PdCo₃Fe₄ in I4₁/amd, No. 141
functional: PET-OMat-S (machine-learned potential)
remark: without LO-TO splitting
highest optical phonon frequency at Γ: 270 cm-1

ZnMn₂V in P4/mmm, No. 123
functional: SevenNet-l3i5 (machine-learned potential)
remark: doubtful: it relaxed to a cell whose proportions differ from the given one's by over 8%; without LO-TO splitting
highest optical phonon frequency at Γ: 285 cm-1

Pb5S2SeTe2 in Imm2
functional: SevenNet-0 (machine-learned potential)
remark: without LO-TO splitting
highest optical phonon frequency at Γ: 179 cm-1

CrRh5 in P-62m
functional: MACE-MPA-0 (machine-learned potential)
remark: without LO-TO splitting
highest optical phonon frequency at Γ: 239 cm-1

Al₃RhCa₂ in P6₃/mmc, No. 194
functional: PET-OMat-S (machine-learned potential)
remark: without LO-TO splitting
highest optical phonon frequency at Γ: 356 cm-1

Pt₂TiZrSi₂ in Pmc2₁, No. 26
functional: PBEsol
remark: without LO-TO splitting
highest optical phonon frequency at Γ: 429 cm-1

Sn₃Au₃In in R3̄, No. 148
functional: PBEsol
remark: without LO-TO splitting
highest optical phonon frequency at Γ: 145 cm-1

RuHf₂Si₂ in P4/mbm, No. 127
functional: PBEsol
remark: without LO-TO splitting
highest optical phonon frequency at Γ: 467 cm-1

InAgTi in P6₃/mmc, No. 194
functional: PET-OMAD-S (machine-learned potential)
remark: without LO-TO splitting
highest optical phonon frequency at Γ: 195 cm-1

FeMnS₂ in P4̄m2, No. 115
functional: rVV10
remark: doubtful; without LO-TO splitting
highest optical phonon frequency at Γ: 363 cm-1

Mg2Y3In in P-3m1
functional: PET-MAD-S 1.6 (machine-learned potential)
remark: without LO-TO splitting
highest optical phonon frequency at Γ: 229 cm-1

Ta2Nb5 in R-3m
functional: PBEsol
remark: without LO-TO splitting
highest optical phonon frequency at Γ: 206 cm-1

MoHf₂Si₂ in P4/mbm, No. 127
functional: PBEsol
remark: without LO-TO splitting
highest optical phonon frequency at Γ: 468 cm-1

In₃Ag₂Au₅ in C2/c, No. 15
functional: MACE-MPA-0 (machine-learned potential)
remark: without LO-TO splitting
highest optical phonon frequency at Γ: 139 cm-1

SnZnRh₄Sc₂ in R3̄m, No. 166
functional: PBEsol
remark: without LO-TO splitting
highest optical phonon frequency at Γ: 261 cm-1

YSc2Hf3N6 in C2/m
functional: PET-MAD-S 1.6 (machine-learned potential)
remark: without LO-TO splitting
highest optical phonon frequency at Γ: 589 cm-1